[r2SCAN+rVV10] pristine Mo(110), surface Mo atom (bonded to H and 10 Mo; level with the adsorbate-free surface's top heavy atom; one of 2 alike) beside the adsorbed product of the step NH3 → NH2* + H* (NH3 dissociates at a bond to H), coverage 0.89 per nm² (remark: the product may have lower forms): bond length Mo-H = 1.92 Å, shortest bond length Mo-Mo = 2.65 Å, longest bond length Mo-Mo = 3.15 Å